## hexagonal GaN, F interstitial (Fᵢ), charge state -1
HSE results
distance between F and its 3 nearest Ga neighbours: 1.98 angstrom
F–Ga bond-stretching stiffness for each of the 3 Ga atoms closest to F: 4.6 eV/Å²
distance between F and its 3 nearest N neighbours: 2.30 angstrom
F–N bond-stretching stiffness for each of the 3 N atoms closest to F: 7.2 eV/Å²
d(F–N) for the 4th–6th nearest N atoms: 2.42 angstrom
radial spring constant between fluorine and the 4th to 6th closest nitrogen atoms: 5.3 eV/Å²